Zn₅Hg₂S₅Se₂ [#160]; HSE06; theoretical minimum direct band gap: 1.720 eV